1. Pt4La2Ge3P (P-4m2): r2SCAN lanthanum 5d occupation number per atom 2.2, occupied La 5d band center relative to the Fermi level -2.96 eV, lanthanum 4f occupation number per atom 0.2, occupied La 4f band center relative to the Fermi level -2.21 eV, platinum 5d occupation number per atom 8.9, occupied Pt 5d band center relative to the Fermi level -3.96 eV
2. Cs2Ni2PdS4 (Fmmm): r2SCAN+rVV10 cesium 5p occupation number per atom 6.0, Cs 5p-band center vs. VBM (occupied states) -8.76 eV, nickel 3d occupation number per atom 8.7, Ni 3d-band center vs. VBM (occupied states) -1.36 eV, palladium 4d occupation number per atom 8.9, Pd 4d-band center vs. VBM (occupied states) -2.80 eV
3. KErMo2O8 (Pbcn): r2SCAN potassium 3p occupation number per atom 6.0, K 3p-band center vs. VBM (occupied states) -10.85 eV, erbium 5d occupation number per atom 1.1, Er 5d-band center vs. VBM (occupied states) -3.01 eV, molybdenum 4d occupation number per atom 3.4, Mo 4d-band center vs. VBM (occupied states) -3.81 eV
4. WMn2Si (Fm-3m): r2SCAN manganese 3d occupation number per atom 6.1, occupied Mn 3d band center relative to the Fermi level -1.96 eV, tungsten 5d occupation number per atom 4.9, occupied W 5d band center relative to the Fermi level -3.73 eV, silicon 3p occupation number per atom 3.0, occupied Si 3p band center relative to the Fermi level -4.91 eV